Ag5Sr in P6/mmm by PET-OMat-S (machine-learned potential) (remark: without LO-TO splitting) -> highest-frequency Γ mode without LO–TO splitting 172 cm⁻¹
GaTi2 in Cmcm by r2SCAN (remark: without LO-TO splitting) -> highest-frequency Γ mode without LO–TO splitting 276 cm⁻¹
ordered MgZnSn0.5Si0.5O4 in C2/m by SevenNet-l3i5 (machine-learned potential) (remark: without LO-TO splitting) -> highest-frequency Γ mode without LO–TO splitting 669 cm⁻¹
Cs3O4F in I4/mmm, on the lattice of Rb3O4F by PBEsol (remark: without LO-TO splitting) -> highest-frequency Γ mode without LO–TO splitting 1203 cm⁻¹
Zn3AuPt2 in P4/mmm by PBEsol (remark: without LO-TO splitting) -> highest-frequency Γ mode without LO–TO splitting 213 cm⁻¹
NaBC in P-6m2 by LDA (remark: without LO-TO splitting) -> highest-frequency Γ mode without LO–TO splitting 1117 cm⁻¹
ordered AlP0.5As0.5 in R-3m by PBEsol (remark: without LO-TO splitting) -> highest-frequency Γ mode without LO–TO splitting 416 cm⁻¹
ordered CaSe0.8Te0.2 in I4/m, -3% biaxial strain in the (001) plane, other dimensions held by r2SCAN (remark: without LO-TO splitting) -> highest-frequency Γ mode without LO–TO splitting 243 cm⁻¹